First-principles data

| Crystal | Symmetry | System | Theory | Remark | Electron band mass [m₀] |
|---|---|---|---|---|---|
| As2Se3 | C2/m, monoclinic | two-dimensional structure, thickness of 2 layers | GLLB-SC | - | 0.13 |
| ordered MoS0.25Se1.75 | Cm, monoclinic | two-dimensional structure, layer count 1 | rev-vdW-DF2 | - | 0.62 |
| cubic perovskite Br3CdCs | - | - | DFT-r2SCAN | - | 0.19 |
| AgCuGa4Li2S8 | Amm2, orthorhombic | - | DFT-PBEsol | - | 0.21 |
| Ga3Al5Sb2As6 | Cm | - | PBE+D3 | - | 0.08 |
| OPb2S | - | two-dimensional structure | DFT-PBE | doubtful | 0.65 |
| ordered SnS0.5Se0.5 | P21/m, monoclinic | two-dimensional structure, thickness of 2 layers | GLLB-SC | - | 0.18 |
| MgO4Sn3 | Pmm2, orthorhombic | - | DFT (LDA) | - | 0.43 |